Simulation summary

Calculations on wz-Ga0.75Sc0.25N with a cation-site Y concentration of 8.33% (stress-free, one quasi-random Ga32Sc12Y4N48 cell, single domain) with r²SCAN+rVV10 (remark: not checked against measurements) yield an elastic stiffness C11 of 270 GPa, an elastic stiffness C12 of 143 GPa, an elastic stiffness C13 of 120 GPa, an elastic stiffness C33 of 225 GPa and an elastic stiffness C44 of 74 GPa.
Calculations on wz-AlN with a cation-site Yb concentration of 4.17% (stress-free, one quasi-random Al46Yb2N48 cell, single domain) with r²SCAN+rVV10 (remark: not checked against measurements) yield an elastic stiffness C11 of 385 GPa, an elastic stiffness C12 of 140 GPa, an elastic stiffness C13 of 113 GPa, an elastic stiffness C33 of 356 GPa and an elastic stiffness C44 of 116 GPa.
With DFT (PBEsol), we obtain for Al- and W-codoped o-ZrO2 (Pca2₁), Al at 6.25% and W at 3.12% of the cation sublattice (stress-free, one quasi-random Zr29Al2WO64 cell, single domain, axis 1 the long one and 3 along the polarization as counted from fluorite) (remark: not checked against measurements) an elastic stiffness C11 of 281 GPa, an elastic stiffness C22 of 350 GPa, an elastic stiffness C33 of 353 GPa, an elastic stiffness C23 of 115 GPa, an elastic stiffness C13 of 82 GPa and an elastic stiffness C12 of 106 GPa.
Calculations on polar orthorhombic (Pca21) Hf0.5Zr0.5O2 ((111) film at +3% biaxial strain, one quasi-random Hf16Zr16O64 cell, single domain, axis 1 the long one and 3 along the polarization as counted from fluorite) with DFT (PBEsol) (remark: not checked against measurements) yield an elastic stiffness C11 of 243 GPa, an elastic stiffness C22 of 352 GPa, an elastic stiffness C33 of 355 GPa, an elastic stiffness C23 of 101 GPa, an elastic stiffness C13 of 58 GPa and an elastic stiffness C12 of 77 GPa.
Calculations on wurtzite-structure AlN with 6.25% cation-site occupancy by hafnium and 2.08% charge-compensating metal-site vacancies ((0001) film at -2% biaxial strain, one quasi-random Al44Hf3N48 cell, single domain) with DFT-LDA (remark: not checked against measurements) yield an elastic stiffness C11 of 389 GPa, an elastic stiffness C12 of 169 GPa, an elastic stiffness C13 of 119 GPa, an elastic stiffness C33 of 371 GPa and an elastic stiffness C44 of 94 GPa.
Calculations on wz-GaN with a cation-site Sc concentration of 37.5% (stress-free, one quasi-random Ga30Sc18N48 cell, single domain) with r2SCAN meta-GGA (remark: not checked against measurements) yield an elastic stiffness C11 of 278 GPa, an elastic stiffness C12 of 137 GPa, an elastic stiffness C13 of 124 GPa, an elastic stiffness C33 of 220 GPa and an elastic stiffness C44 of 76 GPa.
With r2SCAN meta-GGA, we obtain for Pca2₁ ZrO2 with 3.12% Be on cation sites, compensated by vacancies on 1.56% of O sites ((001) film at -2% biaxial strain, one quasi-random Zr31BeO63 cell, single domain, axis 1 the long one and 3 along the polarization as counted from fluorite) (remark: not checked against measurements) an elastic stiffness C11 of 394 GPa, an elastic stiffness C22 of 370 GPa, an elastic stiffness C33 of 388 GPa, an elastic stiffness C23 of 131 GPa, an elastic stiffness C13 of 130 GPa and an elastic stiffness C12 of 182 GPa.
With DFT-LDA, we obtain for wz-ZnO:Li,Al with 16.7% Li and 16.7% Al as percentages of all cation sites (stress-free, one quasi-random Zn32Li8Al8O48 cell, single domain) (remark: not checked against measurements) an elastic stiffness C11 of 190 GPa, an elastic stiffness C12 of 105 GPa, an elastic stiffness C13 of 93 GPa, an elastic stiffness C33 of 189 GPa and an elastic stiffness C44 of 40 GPa.
With r2SCAN meta-GGA, we obtain for wz-AlN:Ca,Ge with 12.5% Ca and 12.5% Ge as percentages of all cation sites (stress-free, one quasi-random Al36Ca6Ge6N48 cell, single domain) (remark: not checked against measurements) an elastic stiffness C11 of 322 GPa, an elastic stiffness C12 of 130 GPa, an elastic stiffness C13 of 102 GPa, an elastic stiffness C33 of 312 GPa and an elastic stiffness C44 of 96 GPa.
With r²SCAN+rVV10, we obtain for polar orthorhombic (Pca2_1) HfO2, Gd on 12.5% of cation sites, Ce on 6.25% of cation sites, compensating O vacancies on 3.12% of O sites (stress-free, one quasi-random Hf26Gd4Ce2O62 cell, single domain, axis 1 the long one and 3 along the polarization as counted from fluorite) (remark: not checked against measurements; the polar phase is strongly distorted) an elastic stiffness C11 of 364 GPa, an elastic stiffness C22 of 407 GPa, an elastic stiffness C33 of 396 GPa, an elastic stiffness C23 of 139 GPa, an elastic stiffness C13 of 117 GPa and an elastic stiffness C12 of 136 GPa.
Calculations on wz-AlN:Mg,Sn with 16.7% Mg and 16.7% Sn as percentages of all cation sites (stress-free, one quasi-random Al32Mg8Sn8N48 cell, single domain) with DFT-LDA (remark: not checked against measurements) yield an elastic stiffness C11 of 322 GPa, an elastic stiffness C12 of 128 GPa, an elastic stiffness C13 of 104 GPa, an elastic stiffness C33 of 302 GPa and an elastic stiffness C44 of 91 GPa.
Calculations on polar orthorhombic (Pca21) Hf0.5Zr0.5O2 with In on 6.25% of the cation sites and Ta on 6.25% of the cation sites (stress-free, one quasi-random Hf14Zr14In2Ta2O64 cell, single domain, axis 1 the long one and 3 along the polarization as counted from fluorite) with r2SCAN meta-GGA (remark: not checked against measurements) yield an elastic stiffness C11 of 342 GPa, an elastic stiffness C22 of 394 GPa, an elastic stiffness C33 of 385 GPa, an elastic stiffness C23 of 129 GPa, an elastic stiffness C13 of 97 GPa and an elastic stiffness C12 of 133 GPa.